DFT results

Compound; System; Functional; Remark; Electronic energy of reaction [eV]; ΔG_rxn (200 °C, each gas at 1 bar) [eV]; ΔG_rxn (300 °C, each gas at 1 bar) [eV]; ΔG_rxn (400 °C, each gas at 1 bar) [eV]
reaction Mo(acac)3(g) + 1/4 Al(CH3)3(g) → Mo(s) + 1/4 Al(acac)(CH3)2(g) + 5/2 CH3CHCHC(CH3)O(g) + 3/2 CO2(g); acac: acetylacetonate; rev-vdW-DF2; this method missed its lab check, putting depositions too far uphill; 1.59; -0.98; -1.48; -1.98
reaction Ir(CH2CHCHCH2)Cp(g) + 81/8 O2(g) → Ir(s) + 9 CO2(g) + 13/4 H2(g) + 9/4 H2O(g); -; rev-vdW-DF2; this method missed its lab check, putting depositions too far uphill; -42.67; -44.66; -45.03; -45.41
the reaction Ru(CH2CHCHCH2)(PhEt)(g) + 11/3 O3(g) → Ru(s) + PhEt(g) + 4 CO2(g) + 3 H2O(g); PhEt: ethylbenzene; r2SCAN+rVV10//rev-vdW-DF2; this method missed its lab check, putting depositions too far uphill; -30.68; -32.83; -33.31; -33.79